Computed values

[r2SCAN meta-GGA] amorphous In-Ga mixed oxide with a molar In-to-Ga ratio of 1:1, Ga atom (bonded to 4 O; 3.42 Å from the defect) at interstitial H (charge -1; as a hydroxyl; nearest metals Ga at 2.3 Å, Ga at 2.6 Å, In at 2.6 Å, In at 2.9 Å and Ga at 3.1 Å) (remark: not checked against measurements; a learned potential made the glass; metals trap two of the electrons, and in HSE06 such forms are almost never as stable as charge +1; includes a lasting rearrangement of the glass; without the cell's charged background, about 0.2 eV higher per unit of positive charge; with the core hole its sign may differ): initial-state gallium 1s core-electron binding energy minus its mean value in the film without defects = 0.24 eV, defect-induced initial-state shift in the Ga 1s binding energy of the same atom = 0.10 eV
[PW6B95-D3(BJ)//ωB97X-D3(BJ)] gas-phase protolysis Ir(acac)(cod) + (CH3)3CNH2 → Ir((CH3)3CNH)(cod) + Hacac, Hacac: acetylacetone (enol), acac: acetylacetonate, cod: 1,5-cyclooctadiene (remark: the same calculation in ωB97M-V missed its lab check on transition metals' reaction enthalpies): enthalpy change of the reaction at 298 K = 145.5 kJ/mol
[RPBE ΔSCF on r2SCAN+rVV10 geometries] Co(0001) (clean surface), surface Co atom (bonded to 9 Co, and to 2 C and Ru of the adsorbate; 0.1 Å above the adsorbate-free surface's top heavy atom) beside intact adsorbed (benzene)(1,3-cyclohexadiene)ruthenium, surface coverage 1.19 nm⁻² (remark: its lab check passed, but had no case like this; partly dissociated, with a bond stretched by over 18%; about the mean of a spin-split line): XPS chemical shift of Co 2p3/2 from the substrate component = 0.09 eV
[ωB97M-V/SMD//B3LYP-D4] second transition state in the aqueous oxidation of the Ge-Ge bond of GeH(OH)2-GeH3 (a cluster model of germanium) by H2SO5, 3 further explicit waters, etchant at 1 mol/L, its parts already together, multistep oxidation; at this point: H transfer: Wiberg bond order (WBO) of the germanium–germanium bond to the leaving group = 0.93, intrinsic atomic orbital partial charge on the central germanium atom = 1.01 e, net atomic charge of the leaving Ge from IAO population analysis = 0.30 e